Simulation summary

DFT-HSE06 gives IrGe4 (P3121, no. 152) (uniaxial strain ∥ [11-20]: +2%) a volume per atom of 17.5 Å3/atom.

DFT-PBEsol gives LaPdAl (Pnma, no. 62) an enthalpy of formation of -0.80 eV per atom.